Computed values

HfTiSeS5 (space group Pm) by r²SCAN+rVV10, averaged at 300 K → average hole effective mass 1.76 m_0
monoclinic Li$_{2}$GeSiO$_{5}$ (space group Cm) by r2SCAN → crystallographic density D$_{x}$ 2.58 g/cm³, energy relative to competing phases 102 meV atom⁻¹, atomization energy per atom 5.21 eV atom⁻¹
trigonal LuYCu$_{2}$S$_{4}$ (space group P3m1) by HSE06 → calculated minimum direct energy gap 3.06 eV
Zn4KAs3 (space group R-3m) by r2SCAN → crystallographic density D$_{x}$ 5.00 g/cm³, atomization energy per atom 2.30 eV atom⁻¹
rhombohedral NaSbTe$_{2}$ (space group R$\bar{3}$m) by PBEsol, fully quasi-harmonic → mean linear thermal expansion coefficient at 300 K (full QHA, PBEsol) 26.5 10⁻⁶/K
orthorhombic YSI (space group Pmmn) by r²SCAN+D4 → net magnetic moment μ 0.0 μ_B/atom
trigonal LiAlP$_{2}$Se$_{6}$ (space group P312) by rev-vdW-DF2 → crystallographic density D$_{x}$ 4.08 g/cm³, energy relative to competing phases -38 meV atom⁻¹
monoclinic WI$_{4}$F$_{2}$ (space group C2/m) by r²SCAN+rVV10 → mean atomic volume 30 A^3/atom
hexagonal ScNbN$_{2}$ (space group P6$_{3}$/mmc) by r²SCAN+rVV10 → crystallographic density D$_{x}$ 6.41 g/cm³, energy relative to competing phases -111 meV atom⁻¹, atomization energy per atom 7.10 eV atom⁻¹
rhombohedral SrPt$_{2}$Ga (space group R$\bar{3}$m), wavelength: 800, thickness: 10 by PBEsol → minimum plasma energy over polarizations 2.51 eV, middle principal plasma frequency normalised by the highest 1, R(800 nm) 66 %, plasmonic figure of merit −ε′/ε″ at 800 nm 0.71, lightness L* 78, red–green coordinate a* 0.00
cubic NaAg$_{2}$ (space group Fd$\bar{3}$m) by r2SCAN → formation energy from the elements -0.1 eV atom⁻¹
tetragonal NaZnP (space group P4/nmm) by r2SCAN → clamped-ion dielectric permittivity ε(∞) 7.83